DFT results

NbPt2 (space group Immm), (010) surface, 9.9 Å film
functional: LDA
remark: doubtful: it includes the strain energy of another functional's geometry
surface energy: 3.26 J/m2

Pt2Mo-type VNi2(010) surface, 5.3-Å-thick slab
functional: PBEsol
remark: doubtful: it includes the strain energy of another functional's geometry
surface energy: 3.59 J/m2

AuCdSn2(10-10) surface (space group P-3m1), 3.9-Å-thick slab
functional: PBEsol
surface energy: 0.50 J/m2

RuIr(100) surface (space group C2/m), 4.4-Å-thick slab
functional: PET-MAD-S 1.6 (machine-learned potential)
surface energy: 2.44 J/m2

CuPt-ordered In0.5Ga0.5P(11-20) surface (space group R3m), 8.0-Å-thick slab
functional: CHGNet 0.3.0 (machine-learned potential)
surface energy: 0.25 J/m2

TiPtSi2(010) surface (space group P2_1/m), 3.7-Å-thick slab
functional: PBEsol
surface energy: 1.86 J/m2

Pb2SnSe3(100) surface (space group Immm), 10.7-Å-thick slab
functional: r2SCAN
surface energy: 0.45 J/m2

silver copper sulfide(010) surface (space group Cmcm), 3.4-Å-thick slab
functional: PBE+D3(BJ)
remark: doubtful: it includes the strain energy of another functional's geometry
surface energy: 0.61 J/m2

AlNbO4 (space group Cmmm), (010) surface, 6.6 Å film
functional: PBE
surface energy: 0.22 J/m2

LaAu2(10-11) surface (space group P6/mmm), 13.5-Å-thick slab
functional: LDA (VWN)
remark: doubtful: it includes the strain energy of another functional's geometry
surface energy: 0.92 J/m2

FeTi2S2Se2 (space group C2/m), (110) surface, 9.7 Å film
functional: PBEsol
remark: doubtful
surface energy: 1.00 J/m2

silver chromium disulfide(11-20) surface (space group R3m), 3.5-Å-thick slab
functional: PBEsol
surface energy: 0.52 J/m2

CoAuSb4(110) surface (space group P2/m), 9.5-Å-thick slab
functional: PBEsol
surface energy: 0.68 J/m2

wurtzite ZnO (space group P63mc), (10-10) surface, 8.5 Å film
functional: PET-OMAD-S (machine-learned potential)
surface energy: 0.98 J/m2

Ga2PAs (space group P3m1), (11-20) surface, 3.9 Å film
functional: PBE
remark: doubtful: it includes the strain energy of another functional's geometry
surface energy: 0.47 J/m2

WMoGe2Si2(100) surface (space group C2/m), 4.0-Å-thick slab
functional: WC
remark: doubtful: it includes the strain energy of another functional's geometry
surface energy: 1.89 J/m2

CuTe2I(100) surface (space group P2_1/c), 7.9-Å-thick slab
functional: TPSS
remark: doubtful: it includes the strain energy of another functional's geometry
surface energy: 0.51 J/m2

Pt2GeSi (space group P21/m), (010) surface, 3.6 Å film
functional: revPBE
remark: doubtful: it includes the strain energy of another functional's geometry
surface energy: 0.86 J/m2

BiCu(11-20) surface (space group P6_3/mmc), 8.8-Å-thick slab
functional: MACE-MPA-0 (machine-learned potential)
surface energy: 0.52 J/m2

CoPdNi(11-20) surface (space group P3m1), 5.2-Å-thick slab
functional: MACE-MPA-0 (machine-learned potential)
surface energy: 1.79 J/m2

AlBN2(11-20) surface (space group R3m), 8.5-Å-thick slab
functional: PBEsol
surface energy: 1.35 J/m2

divanadium carbide(10-10) surface (space group P-3m1), 9.9-Å-thick slab
functional: PBEsol
surface energy: 3.62 J/m2

rutile vanadium dioxide(001) surface (space group P4_2/mnm), 4.2-Å-thick slab
functional: PET-OMat-S (machine-learned potential)
surface energy: 1.67 J/m2

vanadium disulfide(100) surface (space group P4_2/mnm), 14.2-Å-thick slab
functional: PBEsol
surface energy: 0.54 J/m2

ordered WSi1.5Ge0.5(010) surface (space group Amm2), 6.9-Å-thick slab
functional: PBEsol
surface energy: 2.35 J/m2

MoB-type tungsten monoboride(110) surface, 5.5-Å-thick slab
functional: PET-OMAD-S (machine-learned potential)
surface energy: 2.77 J/m2

AuAg3(11-20) surface (space group R-3m), 5.7-Å-thick slab
functional: BLYP
remark: doubtful: it includes the strain energy of another functional's geometry
surface energy: 0.68 J/m2

ordered Ge0.5Si0.5O2(100) surface (space group P-42_1m), 8.7-Å-thick slab
functional: PET-OMat-S (machine-learned potential)
surface energy: 0.86 J/m2

magnesium metasilicate ilmenite(10-11) surface, 3.9-Å-thick slab
functional: PBE+D3(BJ)
remark: doubtful: it includes the strain energy of another functional's geometry
surface energy: 1.86 J/m2

PdSe2 (space group Pa-3), (010) surface, 9.4 Å film
functional: PBE
remark: doubtful: it includes the strain energy of another functional's geometry
surface energy: 0.10 J/m2

palladium(111) surface (space group Fm-3m), 9.0-Å-thick slab
functional: LDA
remark: doubtful: it includes the strain energy of another functional's geometry
surface energy: 1.89 J/m2
observed: Pd (fcc, Fm-3m): mean surface energy = 2.1 J/m²

Mo2Pt3Pd (space group Pmm2), (110) surface, 4.5 Å film
functional: PBE
remark: doubtful: it includes the strain energy of another functional's geometry
surface energy: 1.91 J/m2